{"compound": "hydroxylated wurtzite ZnO(0001) (5.6 bridging OH/nm²)", "system": "intact adsorbed Cl2, adsorbed at a surface density of 0.92 × 10¹⁴ per cm²", "method": "r2SCAN on r2SCAN+rVV10 geometries", "remark": "the slab has an unscreened polarization field; partly dissociated, with a bond stretched by over 18%; at best metastable, as a reacted form is lower; a bond of the surface opens", "ΔE_vac (adsorbate-covered minus adsorbate-free surface) [eV]": 0.76}
{"compound": "a-In–Ga–Zn–O with cation ratio In:Ga:Zn = 3:1:1", "system": "In atom (with a share of the trapped electrons; neighbours O at 2.10, 2.16, 2.21, 2.32 and 2.43 Å; nearest metal In at 2.93 Å; 2.58 Å from the defect) at interstitial H (charge -1; as a hydroxyl; nearest metals Ga at 2.5 Å, In at 2.6 Å, In at 2.6 Å, Ga at 2.6 Å and In at 3.1 Å)", "method": "r²SCAN", "remark": "a learned potential made the glass; metals trap two of the electrons, and in HSE06 such forms are almost never as stable as charge +1", "additional s electron count in the atom's sphere compared with its defect-free value": 0.07}
{"compound": "β-Si3N4 (0001) surface without adsorbates", "system": "Cl atom (bonded to Si of the surface; one of 2 alike) of reacted Si2Cl6 (split into Cl4Si2 (on N and Si) and 2 × Cl (on Si)), adsorbed at a surface density of 0.67 × 10¹⁴ per cm²", "method": "r2SCAN ΔSCF on r2SCAN+rVV10 geometries", "remark": "not checked against measurements; the surface is metastable, as it has a lower form; other products may be lower", "Cl 2p3/2 binding energy shift relative to Cl bonded to Si in gas-phase Si2Cl6 [eV]": -1.63, "Cl 2p3/2 CLS in the initial-state approximation, relative to Cl bonded to Si in isolated Si2Cl6 molecules [eV]": -0.64, "final-state term of ΔBE(Cl 2p3/2) vs. gas-phase Si2Cl6 (reference Cl bonded to Si) [eV]": -0.99}
{"compound": "gaseous CH2(SiH3)2", "system": "name: 1,3-disilapropane", "method": "G0W0@ωB97X-D3(BJ)//ωB97X-D3(BJ)", "remark": "not checked against measurements", "vertical ionization energy from occupied level 9 (counted from the HOMO, degenerate levels as one) [eV]": 22.8}
{"compound": "HfZrO4", "space_group": "#7", "system": "Hf-site Sb (SbHf), polar orthorhombic phase, Hf and Zr in alternate (001) planes, charge 0, spin 1/2, about C1 symmetry, nucleus: O with 1 Hf at 2.06 Å, 1 Sb at 2.08 Å and 1 Zr at 2.19 Å, 2.08 Å from the atom with the most spin", "method": "HSE06", "remark": "this charge is never the stable one", "oxygen-17 hyperfine interaction tensor eigenvalue closest to zero [MHz]": -27.5, "¹⁷O A-tensor eigenvalue of intermediate magnitude [MHz]": -27.8, "principal component of A(¹⁷O) with the largest absolute value [MHz]": -61.0, "core correction A1c to the ¹⁷O Fermi-contact hyperfine coupling [MHz]": 8.69}
{"compound": "GaN(0001) with OH on three in four of the top Ga atoms and H2O on the rest", "system": "recoil ejection of N from the surface, primary knock-on atom N, 2.95 Å deeper than the outermost atom, 4 N–Ga bonds to the slab, directed along the normal toward vacuum, 1.05 nm² cell, 0 K", "method": "r2SCAN molecular dynamics", "remark": "not checked against measurements", "outward E_kin of N after escape (estimate for 11.95 eV recoil) [eV]": 0.30, "outward E_kin of N after escape (estimate for 12.84 eV recoil) [eV]": 1.58}
{"compound": "reaction ScCp2Cl* → ScCpCl* + (Cp)* on Al/Sc-terminated Al3Sc(111) precovered with 15.3 Al per nm²", "system": "2.03 nm² surface supercell", "method": "harmonic transition-state theory on rev-vdW-DF2", "remark": "this method missed its lab check on clean surfaces' barriers; the surface itself rearranges; the layer rearranges into a higher form than its reference, and a lower one may exist; only an estimate, as no saddle converged; may be too fast, as any rise to the separated fragments isn't counted; DFT didn't follow the whole path", "log10 of the forward rate constant in s⁻¹ at 200 °C": 1.2, "log10 of the forward rate constant in s⁻¹ at 300 °C": 3.2, "log10 of the forward rate constant in s⁻¹ at 400 °C": 4.7, "log10 of the reaction probability per gas-surface collision at 300 °C": -0.3}
{"compound": "ZrSi2", "space_group": "#63", "system": "interstitial In (In_{i}) diffusion, c < a < b setting", "method": "r²SCAN", "Bader atomic charge of indium in the transition-state configuration [e]": -0.17, "m_In at the TS [μB]": 0, "saddle-point relaxation volume [Å3]": 29.8, "shortest In–Si separation in the transition-state geometry [angstrom]": 2.44, "shortest In–Zr separation in the transition-state geometry [angstrom]": 2.86}
{"compound": "wurtzite AlN with Ca on 16.7% of the cation sites and Hf on 16.7% of the cation sites", "system": "(0001) film at -2% biaxial strain, one quasi-random Al32Ca8Hf8N48 cell, uniform polarization reversal through the layered hexagonal structure", "method": "r²SCAN", "remark": "not checked against measurements", "energy barrier for polarization reversal [meV per formula unit]": 449.5, "reaction energy of polarization switching, E_final − E_initial, without dopant rearrangement [meV per formula unit]": -14.0, "ferroelectric polarization Ps along c, half of the total reversal 2P_s [μC cm⁻²]": 123.4}
{"compound": "surface reaction of acac ligands with adsorbed CH3OH to adsorbed Hacac and CH3O on Rh(100)", "system": "Hacac: acetylacetone (enol), acac: acetylacetonate", "method": "harmonic transition-state theory on optB88-vdW//rev-vdW-DF2", "remark": "the same calculation in rev-vdW-DF2 missed its lab check on barriers; close to its periodic image, so may depend on the cell's size", "base-10 logarithm of the per-site reverse rate constant in s⁻¹ at 300 °C and unit coverages": 9.5}
{"compound": "HfO2 on (001) germanium", "system": "O atom (bonded to 3 Hf at 2.06 to 2.26 Å; 4.0 Å from the defect's centre; 3.0 Å into the amorphous HfO2 from the interface) at a Ge dangling bond (backed by three Ge) with added Cl (charge 0; 0.2 Å into the amorphous HfO2 from the interface) in a stack", "method": "HSE06 ΔSCF", "remark": "atoms' shifts narrowly missed their lab check; one small model of the interface; includes a wider rearrangement of the stack", "ΔEB(O 1s) referenced to the average line position inside the a-HfO2 layer without the defect [eV]": -0.35}
{"compound": "PH3(ads) → PH2(ads) + H(ads) on Al/Cu-terminated η2-CuAl(001) in the b < c < a axis setting", "method": "r2SCAN+rVV10//rev-vdW-DF2", "remark": "the same calculation in rev-vdW-DF2 missed its lab check", "energy barrier for the surface reaction from the adsorbed initial state [eV]": 0.65, "Ea,app (from the gas-phase reactant) [eV]": -0.10}
{"compound": "p(2×2) asymmetric-dimer phase of clean Si0.5Ge0.5(100)", "system": "Cl atom (bonded to Si, and to Si of the surface) of intact adsorbed SiMe3Cl, adsorbed at a surface density of 0.82 × 10¹⁴ per cm²", "method": "PBEsol ΔSCF on r2SCAN+rVV10 geometries", "remark": "its lab check passed, but had no case like this; one random arrangement of the alloy; at best metastable, as a reacted form is lower", "Cl 2p3/2 binding energy (referenced to the vacuum level of the adsorbate-free surface, calibrated to one measured line) [eV]": 205.09}
{"compound": "amorphous In-Zn oxide (In:Zn = 1:5)", "system": "H atom (neighbours Zn at 1.69 Å (which has 3 O), Zn at 1.76 Å (4 O); nearest O at 2.41 and 2.55 Å) at an O vacancy with one H 2.7 Å away (charge 0; as H on metal; the missing O was bonded to 1 In and 2 Zn; the metals nearest to the vacant site are In at 1.7 Å, Zn at 2.2 Å, Zn at 2.5 Å, Zn at 2.6 Å and Zn at 3.1 Å)", "method": "LAK on r2SCAN geometries", "remark": "a learned potential made the glass; this form is never the stable one in HSE06", "l = 0 component of the spin population in the atom's PAW augmentation sphere [electrons]": 0.015}
{"compound": "corundum (Al2O3)", "system": "O-site C neighboring Al-site Ga (CO–GaAl), charge 0, C1 symmetry, local vibrational mode: the only one", "method": "r²SCAN", "remark": "may lie within the host's longitudinal optical band", "fraction of the mode's kinetic energy localized on the defect's C atom": 0.75, "mode kinetic energy fraction on Al at 1.93 Å from the defect's C": 0.07, "fraction of the mode's kinetic energy on a Ga atom 1.89 Å from the defect's C atom": 0.03, "angle between the c axis and the displacement of the defect C atom [deg]": 47}
{"compound": "amorphous In-Ga-Zn oxide (In:Ga:Zn = 1:2:1)", "system": "O atom (neighbours Ga at 1.83 Å (which has 5 O), Ga at 1.92 Å (5 O), In at 2.27 Å (6 O), In at 2.50 Å (6 O)), defect-free, quenched sample 7, 1 eV broadening, energy scale calibrated to ZnO's measured peak", "method": "r2SCAN with a full core hole", "remark": "not checked against measurements; a learned potential made the glass", "cross section at the 1st of 4 maxima in the O K-edge NEXAFS spectrum [Mb]": 1.20, "O K-edge absorption cross section at the 2nd of 4 peaks [Mb]": 0.69, "O K-edge absorption cross section at the 3rd of 4 peaks [Mb]": 0.81, "σ_abs at the 4th of 4 O K-edge maxima [Mb]": 0.70}
{"compound": "MgZnSe2", "space_group": "#115", "system": "Mg-site Nb (NbMg), ordered phase of the alloy", "method": "r2SCAN+rVV10 with HSE06 band edges", "lowest stable charge state [e]": 0.00}
{"compound": "surface reaction Si2H6(ads) → 2 SiH3(ads) on Si-terminated tetragonal MoSi2(112) with 16.9 F per nm² coadsorbed", "system": "1.24 nm² surface supercell", "method": "harmonic transition-state theory on rev-vdW-DF2", "remark": "this method missed its lab check on clean surfaces' barriers; the layer has a lower arrangement that the search missed; the surface itself rearranges; the layer rearranges into a higher form than its reference, and a lower one may exist; may include a further rebuilding of the surface; only an estimate, as no saddle converged", "log10 of the reactive uptake coefficient at 300 °C, excluding site blocking by the layer": -34.1}
{"compound": "a-In–Ga–Zn–O with cation ratio In:Ga:Zn = 10:1:1", "system": "O atom (bonded to 4 In at 2.25 to 2.40 Å), melt-quench model no. 6, without defects", "method": "r²SCAN", "remark": "such values missed their lab check; a learned potential made the glass", "C_Q (e²qQ/h) of ¹⁷O [MHz]": -3.08, "asymmetry parameter η of the electric field gradient tensor": 0.84}
{"compound": "Si vacancy near the interface of nitridated SiO2 with the polar faces of 4H-SiC", "system": "1.3 Å into the 4H-SiC from interface 2, the C face, (000-1), of 4H-SiC against nitrided SiO2, at a site bonded to 2 C + 2 N", "method": "r²SCAN", "remark": "one site in one model; one charge is only metastable; the same calculation in HSE06 missed its lab check", "thermodynamic charge-state transition energy (-3/-4) measured from the valence band top of 4H-SiC [eV]": 3.56}
{"compound": "baddeleyite (ZrO2)", "system": "O-site Cl neighboring O-site N (ClO–NO), charge +1, spin 1/2, on the O site with 3 Zr at a mean 2.09 Å and the O site with 3 Zr at a mean 2.09 Å, about C1 symmetry, nucleus: Zr with 5 O at 2.04 to 2.24 Å, 1 N at 2.16 Å and 1 Cl at 2.63 Å, 2.16 Å from the atom with the most spin", "method": "HSE06", "remark": "this charge is never the stable one; the sign means little, as η is near 1", "quadrupolar coupling constant of ⁹¹Zr [MHz]": -37.3, "ηQ": 0.91}
{"compound": "GaMe3 adsorbed on GaAs(100)-(2×2), ending in As dimers with one H each", "system": "undissociated, 0.78 molecules/nm²", "method": "r2SCAN+rVV10", "net atoms-in-molecules (Bader) charge on the adsorbate [e]": -0.13, "vacuum-level change caused by the adsorbate [eV]": 0.25}
{"compound": "diamond cubic Si", "system": "Au substitutional neighboring a Ga substitutional (AuSi–GaSi), charge -1, spin 1/2, about Cs symmetry, nucleus: Si with 3 Si at 2.32 to 2.37 Å and 1 Au at 2.39 Å, with the most spin, mean of 2 alike", "method": "r2SCAN on HSE06 geometries", "Voronoi spin population of the atom [electrons]": 0.184}
{"compound": "unsupported 6-cation-layer Hf0.5Zr0.5O2 (-111) slab cleaved from the monoclinic P21/c phase", "system": "alternating Hf and Zr planes, bare slab, 2 Dy replacing Hf plus 1 O vacancy per 44 Å² in-plane cell, dopants one cation layer below the surface", "method": "r2SCAN+rVV10", "remark": "not checked against measurements; includes a move of the O vacancy to the surface", "layer-resolved mean bond-vector change on doping, cation layer 1 from the dopant side [angstrom]": 0.80, "layer-resolved mean bond-vector change on doping, cation layer 2 from the dopant side [angstrom]": 0.48, "layer-resolved mean bond-vector change on doping, cation layer 3 from the dopant side [angstrom]": 0.24, "layer-resolved mean bond-vector change on doping, cation layer 4 from the dopant side [angstrom]": 0.12, "layer-resolved mean bond-vector change on doping, cation layer 5 from the dopant side [angstrom]": 0.06, "layer-resolved mean bond-vector change on doping, cation layer 6 from the dopant side [angstrom]": 0.05}